SiO$_{2}$ (amorphous, 1.4 free OH/nm²), one impact of a neutral 25 eV Cl atom, incident along the normal, on a line that passes 0.34 Å from O 0.6 Å below the top and 1.46 Å from Si 1.2 Å below the top, slab at 0 K / r2SCAN molecular dynamics (remark: the slab is thin for this impact; one trajectory, not a mean; a learned potential made the glass) / kinetic energy of the remaining atoms at the end of the simulation (279 fs): 5.90 eV / final ΔE$_{pot}$ (t = 279 fs): 9.42 eV / E$_{diss}$ (damping into the surrounding solid, end of the 279 fs run): 5.22 eV